Be4TiV (space group F-43m, #216) by DFT (PBEsol) → lattice constant a 6.275 Å, density 3.626 g/cm³, mean distance to the nearest neighbour 2.338 Å, shortest distance from V to its first shell of neighbours 2.600 Å, longest distance from V to its first shell of neighbours 2.717 Å
β-Si3N4 by non-SCC DFTB (tight binding) → elastic constant C44 87.17 GPa, Poisson's ratio (Hill average) 0.348, Vickers hardness (empirical estimate) 16.05 GPa, longitudinal speed of sound in a polycrystal 11.99 km/s, transverse speed of sound in a polycrystal 5.781 km/s, elastic Debye temperature 884.5 K; vs expt.: C44 = 124 GPa (β, whiskers), Poisson's ratio = 0.26 (β, ceramic, hot-pressed, MgO additive, minor oxynitride and WC inclusions), Vickers hardness = 14.7 GPa (ceramic, 298 K, hot-pressed with 1% MgO, 10 kg load, H = P/2d^2), longitudinal speed of sound = 10600 m/s (β, ceramic, sintered, acicular grains in fine-grained matrix); Si3N4 (phase not stated): transverse speed of sound = 6204 m/s, or 6.204 km/s (ceramic), Debye temperature = 1248 K
ordered In0.5Al0.5 (space group R-3m, #166) by PW91 → density of states within about 0.2 eV of the Fermi level 0.449 states/eV per atom, mean Fermi velocity 13.43 10⁵ m/s
CdHgZn3Te5 (space group Cm), +2% uniaxial strain along [001] by DFT (PBEsol) → hole mass (harmonic mean over directions) 0.115 m_e, energy relative to the unstrained cell 1.260 meV/atom, uniaxial stress, positive in tension 0.704 GPa
Si2CGe (space group Pmn21, #31) by PW91 → density of states within about 0.2 eV of the Fermi level 0.125 states/eV per atom
Ba2TaOsO6 (space group P4/mmm, #123) by DFT-LDA → calculated band gap 0.00 eV
CaZrO3 (space group P3m1, #156), (0001) in-plane biaxial strain of +1% by DFT-LDA → calculated smallest direct gap 3.644 eV
Ga2Al2AsSb3 (space group R3m, #160), [0001] axis strained uniaxially by -0.75% by DFT-LDA → volume 26.5 Å³ per atom
1T-TiSe2 (space group P-3m1), -0.75% biaxial strain in the (0001) plane by DFT-LDA → density of states within about 0.2 eV of the Fermi level 0.331 states/eV per atom, mean Fermi velocity 4.416 10⁵ m/s, energy relative to the unstrained cell 1.068 meV/atom, mean in-plane stress, positive in tension -1.114 GPa
Ba2TiNbO6 (space group Fm-3m, #225) by DFT (PBE) (remark: without LO-TO splitting) → highest zone-center phonon 680 cm⁻¹
Ba2LaNbO6 (space group C2/m, #12) by DFT (PBE) → calculated band gap 3.04 eV
In3Ga2N4As (space group Imm2, #44) by PET-OMat-S (machine-learned potential) → lowest optical phonon at the zone centre (negative if imaginary) 16.10 cm⁻¹
VSiC2 (space group Pm, #6) by DFT (PBE) (remark: doubtful: it includes the strain energy of another functional's geometry) → formation energy -0.10 eV per atom
zinc-blende FeN, (001) in-plane biaxial strain of +2.4% by DFT (PBE) → density of states within about 0.2 eV of the Fermi level 0.701 states/eV per atom, mean Fermi velocity 3.381 10⁵ m/s, energy relative to the unstrained cell 8.448 meV/atom, mean in-plane stress, positive in tension 6.006 GPa
LaYO3 (space group P3m1, #156), [0001] axis strained uniaxially by -0.75% by DFT (PBEsol) → mean transverse strain 0.186 %
ordered Hf0.25Zr0.75Se2 (space group P-4m2, #115) by r2SCAN meta-GGA (remark: doubtful: it includes the strain energy of another functional's geometry) → formation energy -1.24 eV per atom
MgSnO2 (space group Pmm2, #25), Pmm2 ordering, 67% unlike pairs by MACE-MPA-0+D3(BJ) (machine-learned potential) (remark: doubtful: it relaxed to a cell whose proportions differ from the given one's by over 8%) → energy relative to the Imma order 12.71 meV/atom
CuBiBr4 (space group Cmmm, #65) by DFT (PBE) → calculated band gap 0.65 eV
Ag3Cu3Sn2 (space group Pmm2), -1% biaxial strain in the (001) plane by r2SCAN meta-GGA (remark: doubtful) → energy relative to the unstrained cell 1.004 meV/atom
CoCu2 (space group P-3m1, #164), in the PtCu2 lattice by DFT (PBE) → lowest optical phonon at the zone centre (negative if imaginary) 89.77 cm⁻¹
Ta4Ti3C7 (space group Cm, #8) by SevenNet-0 (machine-learned potential) → lowest optical phonon at the zone centre (negative if imaginary) 83.65 cm⁻¹
Al2GaBAs4 (space group P-42m, #111), (001) in-plane biaxial strain of +2.4% by DFT-LDA → volume 20.4 Å³ per atom
In3Se2S (space group Cm, #8), (001) in-plane biaxial strain of +1.5% by PBE+D3(BJ) → lattice constant a 20.99 Å, lattice constant b 4.047 Å, lattice constant c 8.464 Å, density 5.136 g/cm³, mean distance to the nearest neighbour 2.613 Å, shortest distance from In to its first shell of neighbours 2.555 Å
Nd6Hf3Cr4Ni (space group P63/mmc, #194) by DFT (PBE) → volume 23.2 Å³ per atom